First-principles data

[r²SCAN with the coupling to phonons] Lu₃P₂Se in No. 164: Sommerfeld constant γ from r2SCAN = 3.12 mJ/(mol K²)
[phonons alone in r²SCAN, at 300 K] Sc₂ZnN in No. 63: electron λ_mfp (300 K, r2SCAN, any SOC correction applied) = 5.8 nm, ρph(300 K) from r2SCAN with any SOC correction = 40.48 micro-ohm cm
[DFT-HSE06] HgGa₄P₄Se in No. 8: net magnetization = 0.00 Bohr magnetons per atom
[r²SCAN+rVV10] AcN in P63mc, temperature: 300, grain: 2: phonon thermal conductivity along the c axis at 300 K from r2SCAN Boltzmann transport calculations = 26.71 W m-1 K-1
[Boltzmann equation in r²SCAN, with Te's mass set to 32] wurtzite MgTe, temperature: 300, mass of: Te, mass: 32.0: directionally averaged κL at 300 K from the r2SCAN phonon BTE with one element's mass altered = 19.29 W m-1 K-1, largest principal value of the r2SCAN BTE lattice thermal conductivity tensor at 300 K with the mass of one element artificially altered = 19.40 W m-1 K-1, lowest directional κL at 300 K (r2SCAN, phonon BTE, mass of one element altered) = 19.24 W m-1 K-1, ratio of maximum to minimum directional lattice thermal conductivity at 300 K from the Boltzmann transport equation with r2SCAN and an altered atomic mass for one element = 1.01, κ_lat (avg., isotopically pure, 300 K, r2SCAN-BTE, mass of one element modified) = 20.06 W m-1 K-1, mean relative phonon linewidth at 300 K (BTE, r2SCAN, one element's mass changed) = 1.03 %
[DFT-r2SCAN] Ca₂Pt₂Cu in No. 71: volume = 20.3 Å³ per atom
[r²SCAN+rVV10] As₄O₅Cl₂(101) in No. 14 (remark: perhaps lowered by a distortion): surface energy = 0.14 J/m²
[DFT-HSE06] La₄AuTe₃ in No. 221: computed E_gap = 0.00 eV